Calculations on a Ga atom (bonded to 5 O at 1.87 to 1.99 Å) in non-crystalline Ga2O3 (defect-free, quenched sample 5) with LAK on r2SCAN geometries (remark: such values missed their lab check; a learned potential made the glass) yield a ⁷¹Ga NMR quadrupolar coupling parameter C_Q of -7.8 MHz.
Calculations on a Ga atom (with a share of the trapped electrons; neighbours O at 1.89, 1.90 and 1.90 Å; nearest metal Zn at 2.65 Å; 2.68 Å from the defect) at interstitial H (charge -1; as a hydroxyl; nearest metals In at 2.6 Å, In at 2.6 Å, Ga at 2.7 Å, In at 2.7 Å and Ga at 3.0 Å) in amorphous In-Ga-Zn oxide (In:Ga:Zn = 3:2:1) with r²SCAN (remark: such values missed their lab check; a learned potential made the glass; it may ionize in a larger cell; metals trap two of the electrons, and in HSE06 such forms are almost never as stable as charge +1) yield a ⁷¹Ga NMR quadrupolar coupling parameter C_Q of -8.6 MHz and an EFG asymmetry parameter η of 0.10.
Calculations on a Ga atom (bonded to 4 O at 1.82 to 1.90 Å) in amorphous gallium-zinc oxide (5:1 Ga:Zn) (defect-free, quenched sample 8) with LAK on r2SCAN geometries (remark: such values missed their lab check; a learned potential made the glass) yield a ⁷¹Ga NMR quadrupolar coupling parameter C_Q of 8.8 MHz.
Calculations on a Ga atom (bonded to 5 O; 3.72 Å from the defect) at interstitial H (charge -1; as a hydroxyl; nearest metals Ga at 2.5 Å, In at 2.6 Å, In at 2.7 Å, Zn at 2.8 Å and In at 2.8 Å) in amorphous In-Ga-Zn oxide (In:Ga:Zn = 3:1:1) with LAK on r2SCAN geometries (remark: such values missed their lab check; a learned potential made the glass; it may ionize in a larger cell; metals trap two of the electrons, and in HSE06 such forms are almost never as stable as charge +1) yield a ⁷¹Ga NMR quadrupolar coupling parameter C_Q of -22.8 MHz.
Calculations on a Ga atom (bonded to 4 O; 3.67 Å from the defect) at an O vacancy (charge +2; the missing O was bonded to 3 Ga; nearest metals Ga at 1.9 Å, Ga at 1.9 Å, Ga at 2.0 Å, Ga at 3.5 Å and Ga at 3.6 Å) in amorphous indium-gallium oxide (1:5 In:Ga) with LAK on r2SCAN geometries (remark: such values missed their lab check; a learned potential made the glass) yield a ⁷¹Ga NMR quadrupolar coupling parameter C_Q of 12.8 MHz.
Calculations on a Ga atom (bonded to 4 O; 3.83 Å from the defect) at an O vacancy with one H 3.4 Å away (charge -1; as H on metal; the missing O was bonded to 2 Ga and 2 Zn; the metals nearest to the vacant site are Zn at 1.3 Å, Zn at 1.6 Å, Ga at 2.3 Å, In at 2.8 Å and Ga at 3.2 Å) in amorphous InGaZnO4 cooled from the melt at 3 K/ps with LAK on r2SCAN geometries (remark: such values missed their lab check; a learned potential made the glass; it may ionize in a larger cell; metals trap two of the electrons, and in HSE06 such forms are almost never as stable as charge +1; the sign means little, as η is near 1) yield a ⁷¹Ga NMR quadrupolar coupling parameter C_Q of 18.0 MHz.
Calculations on a Ga atom (bonded to 4 O; 2.61 Å from the defect) at interstitial H (charge -1; as a hydroxyl; nearest metals Ga at 2.4 Å, Ga at 2.6 Å, In at 2.7 Å, Ga at 2.9 Å and In at 2.9 Å) in amorphous indium-gallium oxide (1:2 In:Ga) with HSE06 on r2SCAN geometries (remark: such values missed their lab check; a learned potential made the glass; metals trap two of the electrons, and in HSE06 such forms are almost never as stable as charge +1; includes a lasting rearrangement of the glass) yield a ⁷¹Ga NMR quadrupolar coupling parameter C_Q of 21.1 MHz.
Calculations on a Ga atom (bonded to 4 O at 1.81 to 1.89 Å) in a-In–Ga–Zn–O with cation ratio In:Ga:Zn = 2:3:1 (defect-free, quenched sample 3) with LAK on r2SCAN geometries (remark: such values missed their lab check; a learned potential made the glass) yield a ⁷¹Ga NMR quadrupolar coupling parameter C_Q of -16.2 MHz.
With r2SCAN with semicore states, we obtain for a Ga atom (bonded to 4 O at 1.81 to 1.96 Å) in amorphous indium-gallium oxide (3:1 In:Ga) (defect-free, quenched sample 8) (remark: such values missed their lab check; a learned potential made the glass) a ⁷¹Ga NMR quadrupolar coupling parameter C_Q of 30.1 MHz.
Calculations on a Ga atom (bonded to 5 O; 2.63 Å from the defect) at an O vacancy (charge +2; the missing O was bonded to 2 Ga and 1 Zn; nearest metals Ga at 1.9 Å, Zn at 2.1 Å, Ga at 2.6 Å, Ga at 3.4 Å and Ga at 3.4 Å) in a-In–Ga–Zn–O with cation ratio In:Ga:Zn = 1:4:1 with LAK on r2SCAN geometries (remark: such values missed their lab check; a learned potential made the glass; includes a lasting rearrangement of the glass) yield a ⁷¹Ga NMR quadrupolar coupling parameter C_Q of 16.1 MHz.
With LAK on r2SCAN geometries, we obtain for a Ga atom (bonded to 4 O; 3.54 Å from the defect) at an O vacancy (charge +2; the missing O was bonded to 3 Ga; nearest metals Ga at 2.5 Å, Ga at 3.3 Å, Zn at 3.3 Å, Zn at 3.4 Å and Ga at 3.5 Å) in amorphous gallium-zinc oxide (2:1 Ga:Zn) (remark: such values missed their lab check; a learned potential made the glass; includes a lasting rearrangement of the glass) a ⁷¹Ga NMR quadrupolar coupling parameter C_Q of -20.1 MHz.
Calculations on a Ga atom (bonded to 4 O at 1.84 to 1.86 Å) in amorphous gallium-zinc oxide (1:1 Ga:Zn) (defect-free, quenched sample 8) with LAK on r2SCAN geometries (remark: such values missed their lab check; a learned potential made the glass) yield a ⁷¹Ga NMR quadrupolar coupling parameter C_Q of 8.4 MHz.
Calculations on a Ga atom (bonded to 5 O; 2.44 Å from the defect) at an O vacancy (charge +2; the missing O was bonded to 2 Ga and 2 Zn; nearest metals Ga at 1.9 Å, Zn at 2.4 Å, Ga at 2.4 Å, Zn at 2.5 Å and Zn at 3.6 Å) in a-In–Ga–Zn–O with cation ratio In:Ga:Zn = 2:1:3 with r²SCAN (remark: such values missed their lab check; a learned potential made the glass; includes a lasting rearrangement of the glass) yield a ⁷¹Ga NMR quadrupolar coupling parameter C_Q of -19.9 MHz and an EFG asymmetry parameter η of 0.70.